Relaxed structures from a DFT study of an O vacancy near the interface of Al2O3 on Si(001)

They can include metastable forms and reference structures, such as a clean host or a free molecule. Learned potentials proposed many of the starting structures, and made any amorphous part.

A reaction's end (Al54H6O92Si104), relaxed in r2SCAN:
256
Lattice="10.8885 0 0 0 10.8885 0 0.0498 0.3116 31.9149" pbc="T T T"
O 1.469 4.27 0.013
O 4.036 7.108 0.115
Si 0.241 5.301 0.522
Si 5.106 5.934 0.54
Si 6.001 10.43 0.524
Si 8.363 2.579 0.572
Si 7.738 8.769 0.647
Si 10.686 0.427 0.694
Si 2.57 3.202 0.679
Si 3.037 8.268 0.712
Si 1.384 6.968 1.805
Si 6.811 6.977 1.842
Si 6.865 1.339 1.863
Si 1.438 1.555 1.939
Si 9.577 4.164 1.877
Si 9.491 9.692 1.9
Si 4.106 4.347 1.982
Si 4.307 9.679 2.013
Si 2.844 0.168 3.232
Si 5.517 2.848 3.156
Si 8.216 5.593 3.159
Si 0.041 8.315 3.178
Si 0.021 2.855 3.318
Si 2.711 5.666 3.309
Si 8.21 0.137 3.36
Si 5.547 8.268 3.376
Si 6.868 4.221 4.541
Si 1.426 9.68 4.548
Si 4.162 1.544 4.599
Si 1.393 4.25 4.64
Si 9.567 6.958 4.562
Si 9.58 1.502 4.681
Si 4.114 6.958 4.673
Si 6.886 9.642 4.711
Si 5.506 5.564 5.946
Si 0.085 0.129 5.962
Si 5.499 0.164 5.986
Si 2.782 2.882 5.965
Si 8.208 2.894 5.972
Si 0.033 5.615 5.968
Si 2.761 8.343 5.975
Si 8.258 8.285 6.011
Si 1.429 1.502 7.327
Si 6.867 1.522 7.344
Si 4.15 4.229 7.32
Si 9.575 4.246 7.333
Si 6.862 6.923 7.332
Si 1.414 6.969 7.331
Si 4.127 9.687 7.338
Si 9.623 9.668 7.335
Si 2.773 0.144 8.703
Si 8.253 0.148 8.679
Si 0.052 2.866 8.678
Si 5.498 2.885 8.689
Si 2.798 5.599 8.671
Si 8.226 5.589 8.705
Si 0.076 8.327 8.703
Si 5.503 8.311 8.677
Si 4.146 1.509 10.027
Si 1.429 4.233 10.018
Si 9.591 6.978 10.038
Si 6.889 9.668 10.029
Si 9.592 1.506 10.072
Si 6.868 4.229 10.058
Si 4.157 6.946 10.056
Si 1.419 9.675 10.084
Si 5.544 0.175 11.358
Si 2.776 2.852 11.37
Si 8.198 2.854 11.425
Si 0.074 5.616 11.357
Si 5.558 5.616 11.427
Si 2.789 8.298 11.414
Si 8.236 8.316 11.42
Si 0.053 0.142 11.456
Si 4.19 4.182 12.681
Si 9.568 4.287 12.684
Si 4.21 9.687 12.676
Si 1.437 1.519 12.784
Si 6.852 1.484 12.825
Si 1.414 6.933 12.772
Si 6.927 6.967 12.839
Si 9.55 9.675 12.825
Si 10.88 2.94 14.023
Si 2.852 5.518 14.004
Si 0.027 8.284 14.147
Si 5.556 8.415 14.104
Si 2.881 11.003 14.056
Si 5.48 2.875 14.157
Si 8.303 5.568 14.197
Si 8.172 11.017 14.242
Si 1.462 4.189 15.349
Si 4.192 6.952 15.268
Si 1.477 9.671 15.366
Si 9.548 1.621 15.456
Si 6.878 4.193 15.525
Si 4.114 1.504 15.551
Si 9.626 6.943 15.638
Si 6.797 9.686 15.71
Si 0.492 0.596 16.411
Si 2.164 2.298 16.585
Si 2.709 8.126 16.61
Si 0.534 5.814 16.724
Si 5.744 5.896 16.657
Si 8.052 2.697 16.97
Si 8.029 8.096 16.995
Si 5.622 0.469 17.052
O 1.59 7.019 17.139
O 6.894 6.923 17.275
O 7.022 1.39 17.48
H 0.143 0.341 17.84
H 4.98 5.334 17.787
O 3.615 8.695 17.808
O 0.429 5.061 18.171
O 2.147 2.39 18.251
O 8.652 8.721 18.338
O 8.546 3.345 18.35
O 5.176 0.447 18.684
Al 1.603 0.892 19.298
Al 0.958 3.66 19.275
O 1.513 10.069 19.304
Al 7.029 0.844 19.367
Al 3.744 8.216 19.46
O 8.786 0.591 19.614
O 2.379 4.684 19.699
Al 1.107 6.082 19.741
O 5.429 7.555 19.657
O 0.334 2.054 19.755
O 5.252 4.737 19.85
O 7.918 5.576 19.856
Al 8.68 9.578 19.886
Al 7.916 3.76 19.986
O 2.232 7.486 20.004
O 6.717 2.414 20.095
Al 6.232 6.077 20.137
O 10.679 7.264 20.1
O 6.93 10.053 20.099
Al 4.378 0.219 20.329
Al 0.865 8.812 20.368
O 0.049 4.77 20.498
O 2.865 1.097 20.562
Al 9.833 1.523 20.675
Al 3.799 4.465 20.666
Al 9.164 6.558 20.738
O 4.274 9.418 20.652
O 10.175 9.656 20.816
Al 6.021 8.742 20.916
O 8.101 8.07 21.087
O 9.103 3.075 21.187
O 5.461 0.753 21.613
Al 5.953 2.553 21.725
O 4.161 3.039 21.693
O 6.127 6.581 21.863
O 6.931 4.074 22.043
O 10.511 0.9 22.141
Al 2.662 2.024 22.078
O 3.406 5.555 22.077
O 1.362 9.222 22.146
O 1.502 3.366 22.178
Al 10.554 4.383 22.178
O 9.102 5.638 22.282
Al 10.603 10.006 22.553
O 6.19 9.194 22.683
Al 4.682 6.458 22.849
O 7.252 1.775 22.932
Al 8.156 8.448 22.877
Al 6.653 10.995 22.895
Al 8.316 3.172 22.967
Al 2.195 4.723 23.061
Al 7.208 5.566 23.126
O 0.727 5.659 23.087
O 9.955 8.323 23.211
H 4.035 1.091 23.281
O 3.997 7.963 23.323
O 8.299 10.24 23.264
O 1.931 1.066 23.378
H 4.243 1.811 23.441
Al 2.433 8.761 23.424
O 10.072 3.144 23.5
Al 0.219 1.664 23.726
Al 10.873 7.014 23.982
O 7.609 7.168 23.973
O 5.476 5.489 24.05
O 7.946 4.35 24.328
Al 4.971 9.261 24.27
O 10.643 10.807 24.333
O 3.004 4.008 24.423
O 5.728 10.93 24.468
O 1.452 7.874 24.612
O 3.22 9.909 24.553
Al 4.822 4.047 24.773
Al 9.026 10.459 24.883
Al 2.171 0.468 25.12
Al 5.124 1.588 25.123
O 10.225 6.161 25.38
O 0.976 2.004 25.471
Al 8.84 5.071 25.619
Al 7.341 7.678 25.665
O 5.67 8.355 25.657
O 8.511 9.022 25.74
O 3.44 1.575 25.761
Al 2.304 3.14 25.909
O 8.493 0.583 26.24
Al 1.93 8.383 26.275
O 1.463 10.176 26.434
O 1.827 4.924 26.504
O 7.679 6.099 26.462
O 4.438 4.33 26.562
O 5.839 1.937 26.72
O 9.835 4.223 26.834
O 3.431 7.436 26.786
Al 0.261 5.702 26.925
Al 3.354 5.688 27.093
O 0.747 7.479 27.229
Al 7.336 1.339 27.287
Al 5.15 8.121 27.44
Al 8.202 9.73 27.414
Al 4.679 2.853 27.745
O 7.199 8.278 27.704
Al 0.396 10.867 27.713
O 2.678 2.902 27.809
Al 9.655 2.979 28.025
O 9.933 9.711 27.963
O 7.948 2.645 28.234
Al 7.572 6.579 28.195
O 5.61 6.538 28.277
O 7.057 10.852 28.322
O 10.579 1.505 28.358
O 4.647 9.428 28.412
Al 10.604 8.119 28.525
O 9.387 6.889 28.573
O 0.491 5.196 28.692
O 4.376 1.346 28.858
O 3.266 5.289 28.896
O 1.755 10.921 28.933
Al 2.652 1.527 28.995
O 5.561 3.77 29.014
Al 1.877 4.18 28.988
Al 5.417 10.749 29.166
O 7.929 5.213 29.311
Al 4.963 5.401 29.44
Al 7.245 3.635 29.57
Al 9.78 5.4 29.637
O 9.888 3.508 29.715
O 0.547 8.544 29.923
O 1.602 2.658 29.97
Al 10.802 2.045 30.202
Al 1.374 9.922 30.381
O 5.682 10.915 30.88
O 0.355 0.395 31.043
O 5.526 5.571 31.044
O 7.518 3.168 31.192
O 10.281 6.014 31.176
H 8.207 8.714 31.175
H 3.452 2.911 31.516
O 2.615 9.626 31.497
O 9.768 1.97 31.901

A reaction's end (Al54H6O92Si104), relaxed in r2SCAN:
256
Lattice="10.8885 0 0 0 10.8885 0 0.0498 0.3116 31.9149" pbc="T T T"
O 4.03 7.1 0.108
Si 0.229 5.301 0.508
Si 5.1 5.928 0.542
Si 5.995 10.436 0.496
Si 8.347 2.584 0.553
Si 7.728 8.769 0.633
Si 10.673 0.434 0.685
Si 2.559 3.205 0.671
Si 3.032 8.258 0.71
Si 6.855 1.339 1.848
Si 1.374 6.962 1.8
Si 6.803 6.979 1.838
Si 1.428 1.557 1.931
Si 9.565 4.165 1.865
Si 9.48 9.695 1.889
Si 4.093 4.345 1.982
Si 4.304 9.681 1.996
Si 2.837 0.166 3.22
Si 5.506 2.844 3.15
Si 8.209 5.594 3.154
Si 0.03 8.315 3.17
Si 0.009 2.856 3.31
Si 2.699 5.662 3.308
Si 8.199 0.138 3.352
Si 5.539 8.273 3.369
Si 6.86 4.218 4.534
Si 1.419 9.677 4.54
Si 4.153 1.539 4.594
Si 1.382 4.245 4.639
Si 9.56 6.956 4.559
Si 9.571 1.5 4.674
Si 4.107 6.958 4.666
Si 6.878 9.641 4.707
Si 5.498 5.561 5.941
Si 0.077 0.125 5.957
Si 5.49 0.16 5.985
Si 2.774 2.876 5.964
Si 8.2 2.891 5.969
Si 0.024 5.612 5.969
Si 2.753 8.34 5.971
Si 8.25 8.282 6.009
Si 1.421 1.494 7.328
Si 6.86 1.518 7.343
Si 4.145 4.223 7.318
Si 9.566 4.24 7.334
Si 6.855 6.917 7.331
Si 1.408 6.964 7.331
Si 4.119 9.681 7.338
Si 9.618 9.663 7.335
Si 2.766 0.136 8.706
Si 8.247 0.142 8.679
Si 0.044 2.858 8.678
Si 5.494 2.88 8.691
Si 2.792 5.591 8.671
Si 8.218 5.583 8.709
Si 0.07 8.32 8.705
Si 5.495 8.303 8.677
Si 4.141 1.502 10.027
Si 1.421 4.224 10.018
Si 9.586 6.97 10.042
Si 6.883 9.661 10.028
Si 9.587 1.496 10.077
Si 6.864 4.22 10.067
Si 4.152 6.936 10.059
Si 1.414 9.664 10.092
Si 5.539 0.167 11.358
Si 2.767 2.842 11.37
Si 8.199 2.845 11.435
Si 0.069 5.606 11.362
Si 5.55 5.607 11.435
Si 2.784 8.282 11.423
Si 8.23 8.31 11.422
Si 0.048 0.13 11.465
Si 4.174 4.173 12.685
Si 9.575 4.273 12.699
Si 4.208 9.675 12.677
Si 1.433 1.508 12.791
Si 6.849 1.47 12.829
Si 1.408 6.915 12.786
Si 6.926 6.958 12.843
Si 9.545 9.661 12.837
Si 10.89 2.928 14.047
Si 2.839 5.495 14.027
Si 5.556 8.408 14.106
Si 2.873 10.982 14.056
Si 5.466 2.86 14.15
Si 8.304 5.558 14.203
Si 10.907 8.264 14.161
Si 8.175 11.011 14.255
Si 4.183 6.948 15.264
Si 1.47 4.157 15.403
Si 1.462 9.662 15.373
Si 4.111 1.479 15.544
Si 9.554 1.614 15.475
Si 6.861 4.186 15.508
Si 9.633 6.913 15.665
Si 6.804 9.669 15.719
Si 0.477 0.569 16.459
Si 2.181 2.248 16.63
Si 5.733 5.888 16.645
Si 2.699 8.115 16.61
Si 0.539 5.783 16.782
Si 5.624 0.455 17.045
Si 8.037 2.712 16.958
Si 8.033 8.073 17.011
O 1.595 7.001 17.161
O 6.892 6.899 17.281
O 7.023 1.388 17.465
H 4.953 5.328 17.764
O 3.614 8.702 17.794
H 0.117 0.262 17.867
O 0.447 5.041 18.246
O 2.253 2.337 18.295
O 8.48 3.385 18.341
O 8.66 8.69 18.362
O 5.183 0.446 18.673
Al 7.06 0.861 19.334
Al 1.093 3.631 19.291
O 1.579 10.072 19.348
Al 1.692 0.892 19.423
Al 3.766 8.244 19.448
O 8.823 0.616 19.586
O 2.514 4.682 19.628
O 5.462 7.595 19.609
O 0.383 2.059 19.725
O 5.365 4.735 19.811
O 7.957 5.633 19.837
Al 1.187 6.051 19.787
Al 8.708 9.627 19.87
Al 7.853 3.804 19.984
O 2.275 7.481 20.012
O 6.729 2.393 20.108
Al 6.269 6.131 20.073
O 10.724 7.211 20.131
O 6.952 10.087 20.073
Al 4.435 0.209 20.332
Al 0.9 8.797 20.381
Al 9.859 1.588 20.631
Al 3.903 4.45 20.629
O 0.316 4.673 20.633
O 2.955 1.09 20.661
Al 9.137 6.674 20.716
O 4.316 9.413 20.658
O 10.201 9.641 20.803
Al 6.067 8.758 20.906
O 9.091 3.123 21.139
O 8.087 8.13 21.085
O 5.485 0.738 21.64
Al 5.982 2.536 21.733
O 4.267 3.073 21.672
O 6.121 6.604 21.813
O 6.955 4.093 22.029
O 10.565 0.934 22.076
O 3.403 5.515 22.058
O 1.376 9.191 22.138
Al 10.454 4.493 22.192
O 9.099 5.721 22.236
Al 3.005 1.871 22.319
O 1.645 3.082 22.489
Al 10.653 10.045 22.546
O 6.233 9.188 22.689
Al 4.654 6.51 22.772
Al 8.166 8.508 22.89
Al 6.641 10.995 22.93
O 7.191 1.815 23.016
Al 8.307 3.176 22.971
Al 2.205 4.646 23.058
O 0.738 5.608 23.128
Al 7.214 5.613 23.093
O 9.962 8.336 23.192
O 3.987 8.02 23.272
O 8.316 10.302 23.254
O 2.026 0.788 23.373
O 10.063 3.196 23.423
H 4.239 1.662 23.493
Al 0.434 1.826 23.502
Al 2.42 8.81 23.456
O 5.484 5.625 24.026
Al 10.885 7.026 23.973
O 7.636 7.193 23.958
O 7.946 4.395 24.307
Al 4.961 9.222 24.316
O 10.706 10.803 24.287
H 5.555 3.027 24.475
O 3.079 4.101 24.486
O 5.706 10.877 24.496
O 1.449 7.869 24.603
O 3.194 9.771 24.795
Al 4.781 4.349 24.903
Al 9.091 10.519 24.857
Al 4.929 1.493 25.005
Al 2.068 0.461 25.137
O 0.982 2.102 25.313
O 10.213 6.199 25.38
Al 8.841 5.097 25.612
Al 7.367 7.7 25.651
O 5.682 8.315 25.67
O 8.495 9.084 25.711
O 3.359 1.611 25.794
Al 2.259 3.187 25.903
O 8.516 0.65 26.197
Al 1.984 8.464 26.229
O 1.813 4.962 26.506
O 7.665 6.112 26.452
O 1.386 10.231 26.466
O 5.774 1.998 26.561
O 4.467 4.436 26.633
O 9.834 4.243 26.823
O 3.442 7.461 26.809
Al 0.25 5.756 26.931
Al 7.275 1.389 27.157
Al 3.296 5.743 27.16
O 0.782 7.53 27.209
Al 8.179 9.773 27.383
Al 5.159 8.123 27.452
Al 4.672 2.862 27.716
O 7.22 8.3 27.705
O 2.67 2.952 27.808
Al 0.355 10.859 27.767
Al 9.623 2.974 27.985
O 9.887 9.721 27.981
O 7.904 2.665 28.159
Al 7.573 6.596 28.186
O 7.001 10.909 28.217
O 10.565 1.517 28.347
O 5.628 6.561 28.311
O 4.644 9.433 28.413
O 9.413 6.87 28.516
Al 10.604 8.132 28.496
O 0.496 5.215 28.696
O 4.367 1.359 28.805
O 3.257 5.315 28.941
O 1.749 10.938 28.946
Al 2.64 1.546 28.97
O 5.555 3.768 28.999
Al 1.869 4.2 29.03
Al 5.412 10.771 29.134
O 7.923 5.227 29.303
Al 4.973 5.403 29.447
Al 7.248 3.637 29.539
Al 9.776 5.4 29.615
O 9.858 3.508 29.678
O 0.525 8.568 29.905
O 1.586 2.66 29.963
Al 10.781 2.055 30.19
Al 1.367 9.929 30.385
O 5.693 10.939 30.847
O 0.339 0.401 31.034
O 5.528 5.551 31.056
O 7.514 3.157 31.16
O 10.269 6.011 31.16
H 8.201 8.707 31.164
H 3.443 2.914 31.507
O 2.604 9.618 31.498
O 9.761 1.982 31.887
O 1.51 4.582 31.905

A reaction's end (Al54H6O92Si104), relaxed in r2SCAN:
256
Lattice="10.8885 0 0 0 10.8885 0 0.0498 0.3116 31.9149" pbc="T T T"
O 1.464 4.263 0.024
O 4.036 7.104 0.11
Si 0.237 5.296 0.524
Si 5.106 5.927 0.522
Si 6.005 10.423 0.516
Si 8.366 2.586 0.578
Si 7.741 8.763 0.646
Si 10.683 0.429 0.693
Si 2.568 3.196 0.682
Si 3.04 8.262 0.719
Si 1.383 6.963 1.804
Si 6.809 6.97 1.835
Si 6.866 1.335 1.857
Si 1.436 1.551 1.942
Si 9.578 4.164 1.886
Si 9.491 9.691 1.898
Si 4.109 4.344 1.974
Si 4.312 9.676 2.013
Si 2.844 0.163 3.23
Si 5.517 2.845 3.151
Si 8.213 5.592 3.161
Si 0.041 8.314 3.177
Si 0.022 2.853 3.322
Si 2.714 5.662 3.305
Si 8.209 0.136 3.358
Si 5.55 8.263 3.374
Si 6.864 4.219 4.54
Si 1.426 9.678 4.548
Si 4.16 1.543 4.596
Si 1.394 4.249 4.64
Si 9.565 6.958 4.561
Si 9.577 1.501 4.681
Si 4.113 6.957 4.671
Si 6.886 9.639 4.709
Si 5.502 5.562 5.945
Si 0.083 0.128 5.962
Si 5.497 0.162 5.984
Si 2.781 2.88 5.965
Si 8.205 2.894 5.973
Si 0.032 5.615 5.967
Si 2.76 8.342 5.974
Si 8.256 8.284 6.013
Si 1.425 1.502 7.327
Si 6.863 1.522 7.344
Si 4.147 4.228 7.321
Si 9.572 4.247 7.333
Si 6.858 6.923 7.331
Si 1.411 6.969 7.331
Si 4.124 9.687 7.337
Si 9.621 9.669 7.337
Si 2.77 0.145 8.703
Si 8.25 0.149 8.679
Si 0.048 2.866 8.677
Si 5.494 2.885 8.69
Si 2.793 5.598 8.671
Si 8.223 5.591 8.706
Si 0.072 8.327 8.704
Si 5.498 8.31 8.677
Si 4.14 1.511 10.027
Si 1.421 4.235 10.018
Si 9.585 6.981 10.04
Si 6.884 9.669 10.027
Si 9.587 1.508 10.074
Si 6.864 4.23 10.059
Si 4.152 6.945 10.056
Si 1.413 9.677 10.084
Si 5.54 0.177 11.355
Si 2.767 2.854 11.371
Si 8.195 2.858 11.427
Si 0.065 5.617 11.359
Si 5.553 5.617 11.428
Si 2.781 8.297 11.412
Si 8.23 8.321 11.423
Si 0.047 0.143 11.46
Si 4.18 4.184 12.68
Si 9.559 4.291 12.691
Si 4.205 9.687 12.668
Si 1.426 1.522 12.788
Si 6.849 1.485 12.824
Si 1.403 6.936 12.772
Si 6.922 6.968 12.84
Si 9.542 9.68 12.834
Si 10.868 2.942 14.034
Si 2.843 5.523 14
Si 2.875 11 14.046
Si 5.549 8.418 14.097
Si 5.472 2.873 14.151
Si 8.294 5.573 14.208
Si 10.902 8.282 14.153
Si 8.169 0.14 14.255
Si 1.455 4.196 15.349
Si 4.177 6.963 15.259
Si 1.466 9.677 15.356
Si 4.111 1.494 15.539
Si 9.532 1.642 15.485
Si 6.856 4.198 15.523
Si 9.616 6.946 15.661
Si 6.788 9.685 15.706
Si 0.488 0.603 16.404
Si 2.169 2.298 16.565
Si 5.718 5.899 16.649
Si 2.7 8.138 16.605
Si 0.534 5.816 16.737
Si 8.01 2.72 16.995
Si 8.002 8.099 17.011
Si 5.606 0.452 17.053
O 1.587 7.028 17.135
O 6.871 6.918 17.277
O 6.999 1.387 17.478
H 0.168 0.321 17.834
H 4.943 5.346 17.776
O 3.607 8.71 17.801
O 2.184 2.383 18.228
O 0.45 5.059 18.187
O 8.419 3.357 18.403
O 8.58 8.731 18.374
O 5.184 0.411 18.688
Al 1.017 3.641 19.249
Al 1.618 0.881 19.276
Al 7.04 0.855 19.347
O 1.519 10.056 19.307
Al 3.737 8.237 19.454
O 8.797 0.594 19.59
O 5.432 7.587 19.633
O 0.337 2.054 19.679
O 2.441 4.66 19.676
O 5.313 4.716 19.846
O 7.908 5.606 19.849
Al 1.13 6.056 19.759
Al 8.662 9.611 19.911
O 2.238 7.473 19.997
Al 7.788 3.774 20.06
Al 6.23 6.112 20.098
O 10.682 7.233 20.097
O 6.656 2.346 20.166
O 6.913 10.125 20.202
Al 4.401 0.211 20.35
Al 0.865 8.794 20.361
O 2.896 1.115 20.509
O 0.162 4.703 20.531
Al 9.854 1.554 20.631
Al 3.847 4.452 20.655
Al 9.125 6.62 20.71
O 4.273 9.412 20.669
O 10.173 9.638 20.815
Al 6.02 8.738 20.944
O 8.075 8.106 21.089
O 9.081 3.077 21.162
O 4.175 3.054 21.737
O 5.309 0.759 21.77
Al 5.923 2.515 21.811
O 6.107 6.59 21.836
O 6.942 4.063 22.004
O 10.638 0.917 22.053
Al 2.775 1.957 22.073
O 3.39 5.529 22.059
O 1.379 9.201 22.13
Al 10.483 4.419 22.161
O 9.093 5.678 22.231
O 1.508 3.198 22.318
Al 10.647 10.027 22.533
O 6.201 9.181 22.709
Al 4.666 6.443 22.833
Al 8.166 8.487 22.889
Al 6.618 10.981 22.923
O 7.237 1.764 22.954
Al 8.319 3.147 22.955
Al 2.173 4.672 23.037
O 0.713 5.627 23.059
Al 7.22 5.584 23.091
O 9.963 8.335 23.2
O 3.996 7.96 23.297
O 8.299 10.275 23.28
O 2.158 0.947 23.356
O 10.064 3.142 23.447
Al 2.424 8.74 23.428
Al 0.387 1.764 23.574
O 5.489 5.469 24.017
Al 10.87 7.001 23.957
O 7.62 7.181 23.952
O 7.991 4.386 24.262
Al 4.948 9.232 24.292
O 10.71 10.842 24.258
O 3.007 4.064 24.427
O 5.639 10.918 24.45
O 1.442 7.835 24.59
Al 4.8 4.04 24.738
O 3.177 9.774 24.705
Al 9.098 10.51 24.87
Al 2.167 0.45 25.119
Al 5.078 1.577 25.09
O 1.025 2.051 25.332
O 10.247 6.141 25.36
Al 8.853 5.067 25.603
Al 7.379 7.715 25.644
O 5.694 8.344 25.652
O 8.541 9.066 25.728
O 3.429 1.564 25.767
Al 2.322 3.153 25.89
O 8.535 0.625 26.23
H 6.979 3.711 26.153
Al 1.969 8.419 26.224
O 7.753 6.166 26.439
O 1.417 10.204 26.441
O 4.413 4.293 26.54
O 1.824 4.912 26.517
O 5.813 1.864 26.702
H 6.903 4.234 26.67
O 9.825 4.214 26.832
O 3.45 7.424 26.763
Al 0.271 5.719 26.916
Al 3.357 5.68 27.074
O 0.773 7.5 27.202
Al 7.334 1.321 27.275
Al 5.163 8.105 27.427
Al 8.222 9.727 27.418
Al 4.672 2.814 27.729
O 7.215 8.285 27.7
Al 0.393 10.856 27.749
O 2.669 2.881 27.799
Al 9.645 2.967 28.023
O 9.935 9.706 27.993
O 5.636 6.516 28.244
Al 7.602 6.593 28.18
O 7.956 2.578 28.285
O 7.06 10.833 28.304
O 10.603 1.513 28.353
O 4.653 9.405 28.408
Al 10.637 8.112 28.52
O 9.407 6.895 28.58
O 0.496 5.208 28.685
O 4.374 1.331 28.861
O 3.279 5.278 28.874
O 1.763 10.912 28.949
Al 2.651 1.522 29.002
O 5.57 3.752 28.985
Al 1.879 4.177 28.954
Al 5.421 10.731 29.155
O 7.94 5.195 29.267
Al 4.976 5.387 29.411
Al 7.25 3.622 29.57
Al 9.79 5.396 29.628
O 9.898 3.51 29.709
O 0.571 8.532 29.925
O 1.61 2.667 29.967
Al 10.812 2.054 30.203
Al 1.379 9.918 30.394
O 5.692 10.901 30.87
O 0.354 0.397 31.043
O 5.524 5.571 31.021
O 7.521 3.201 31.204
O 10.275 6.001 31.177
H 8.212 8.707 31.174
H 3.447 2.898 31.521
O 2.616 9.633 31.516
O 9.769 1.976 31.9
